First-principles data

dehydrated amorphous SiO₂ surface exposing strained silicon atoms and bearing 1.4 free OH groups per square nanometer, C atom (bonded to 2 O and C) of intact adsorbed acetic acid, surface coverage 0.69 nm⁻² | r²SCAN on r²SCAN+rVV10 geometries (remark: one small patch, and a learned potential made the glass; the surface is metastable, as it has a lower form; at best metastable, as a reacted form is lower; less sure, as electrons probably drifted into a level that the hole pulls down) | final-state partial charge on C from Bader analysis, including the charge of the core hole 0.47 e | screening electrons gained by the adsorbate with the core hole (Bader count, which overstates charge transfer) 0.31
the gas-phase ion-pair formation e⁻ + NbO(NH2)3 → NbO(NH2)2⁺ + NH2⁻ + e⁻ | B2GP-PLYP-D3(BJ)//ωB97X-D3(BJ) (remark: not checked against measurements; a structure keeps a stray imaginary mode) | thermochemical onset at 0 K 10.30 eV
two-atom system of uncharged O and Zn in free space, lowest-lying state found, central collision (b = 0), energy in the centre-of-mass frame | scalar-relativistic r²SCAN (remark: not checked against measurements) | classical turning point at 1 eV 1.367 Å | classical turning point at 3 eV 1.298 Å | classical turning point at 10 eV 1.164 Å | classical turning point at 30 eV 0.993 Å | classical turning point at 100 eV 0.768 Å | classical turning point at 300 eV 0.568 Å
pseudomorphic Pd film on Mo(110) | r²SCAN+rVV10 (remark: this method missed its lab check on wetting) | binding energy per atom of the first monolayer relative to free atoms (positive = bound) 5.19 eV | burial energy per atom of the first monolayer, below the substrate's top layer 1.07 eV
TiAl thermal ALD recipe (substrate: Al-terminated γ-TiAl(110), pulse order: TiCl₄, AlCl₃, H₂), doses: 10 Pa for 2 s then 100 Pa for 10 s then 100 Pa for 10 s, with 5 s purges | a mean-field microkinetic model on RPBE//rev-vdW-DF2 (worse than guessing on published processes) (remark: this model missed its lab check; saturation is unsure, as dense layers rebuild the surface; etching; that may be false, as this functional puts deposition too far uphill; the amount may depend on the film's assumed reach) | net growth per cycle (GPC) of Al at 200 °C -5.6 atoms/nm² | net growth per cycle (GPC) of Ti at 200 °C -5.6 atoms/nm² | net growth per cycle (GPC) of Al at 300 °C -7.5 atoms/nm² | net growth per cycle (GPC) of Ti at 300 °C -7.5 atoms/nm² | net growth per cycle (GPC) of Al at 400 °C -7.5 atoms/nm² | net growth per cycle (GPC) of Ti at 400 °C -7.5 atoms/nm²
product complex of the vapor-phase ligand redistribution RuF₅ + AlH(CH₃)₂ → RuHF₄ + Al(CH₃)₂F, 2S + 1 = 4 | ωB97X-V | d(Al–F) for the bond formed by the reaction 1.66 Å | Al–F Mayer BO (bond made in the reaction) 1.09
the aqueous cleavage of the Si-O bond of Si(OSiH3)2(OH)-OSiH3 (a cluster model of SiO2) by HCl, 3 further explicit waters, etchant at 1 mol/L, its parts already together, direct path with no adduct | ωB97M-V/C-PCM//B3LYP-D4 (remark: this method missed its lab check) | Gibbs free energy barrier at 25 °C (largest rise from the reactants or any preceding minimum) 87.2 kJ mol⁻¹ | log10 of the reaction rate per bond in 1/s from the Eyring equation at 25 °C with the preassociated etchant complex at 1 M -2.5
gas-phase dissociation Ni(CO)(PMe3)⁺ → Ni(CO)⁺ + PMe3 | ωB97M-V//ωB97X-D3(BJ) (remark: not checked against measurements; far from the other functionals; the double hybrid and the other functionals disagree) | ΔE_diss(0 K) 3.04 eV